DFT results

At the revPBE level, an atomically thin sheet of WSSe in R3m (2-layer) (remark: doubtful) shows a CBM depth below vacuum of 3.12 eV.
At the rev-vdW-DF2 level, a (001) film of Ba2SnO4 (about 13 Å thick, with Pb for the outermost Ba) shows a CBM depth below vacuum of 2.96 eV.